Calculations on threefold-coordinated C with one dangling bond and three C neighbours, near the SiO2/diamond(111) interface (0.7 Å into the diamond from interface 2, total charge 0, reaction: C• + H2 → C-H + H) with DFT (r2SCAN) (remark: one path at one site in one model; not checked against measurements) yield an energy of the initial state relative to the neutral dangling bond alone and H2 in the gas of 0.11 eV, an energy of the transition state relative to the neutral dangling bond alone and H2 in the gas of 0.56 eV, an energy of the final state relative to the neutral dangling bond alone and H2 in the gas of 0.14 eV and a reaction energy from separated reactants to separated products of 0.20 eV.
Calculations on a Si dangling bond back-bonded to three N atoms near the Si3N4/GaN(1-100) interface (4.5 Å into the amorphous Si3N4 from interface 1, total charge 0, reaction: Si• + H2 → Si-H + H) with HISS (remark: one path at one site in one model; the released atom ends up bonded, not free; not checked against measurements) yield an energy of the initial state relative to the neutral dangling bond alone and H2 in the gas of 0.49 eV and an energy of the transition state relative to the neutral dangling bond alone and H2 in the gas of 1.02 eV.